Task: estimate the PBEsol result for monoclinic FeMnS₂O₈ [C2/m, No. 12] (remark: doubtful: the gap is so narrow that the bands may be inverted).
Answer: harmonic mean of the directional hole effective masses 5.469 m_0